Simulation summary

optB88-vdW on rev-vdW-DF2 geometries run on pristine (001) facet of monoclinic-phase WO3, ordered monolayer of the thiol C7H8S (R-SH → RS* + H*, R = benzyl, H* on a surface anion), coverage 1.84 molecules nm⁻², 1 per surface cell (remark: this kind of calculation missed its lab check; such changes were mostly too negative; protons moved, so the layer isn't quite the equation's product) finished: work function shift ΔΦ on coating (vacuum-level step, excluding band bending) = -1.27 eV